Simulation summary

single SnSe sheet adopting the SnS crystal structure, uniform polarization reversal at fixed lattice, s is the path length over all atoms by r2SCAN+rVV10 (remark: not checked against measurements) -> metal off-centering along the armchair direction at s = 0.1 Å 0.30 Å, metal off-centering along the armchair direction at s = 0.19 Å 0.24 Å, metal off-centering along the armchair direction at s = 0.31 Å 0.15 Å, metal off-centering along the armchair direction at s = 0.41 Å 0.07 Å, metal off-centering along the armchair direction at s = 0.57 Å 0.00 Å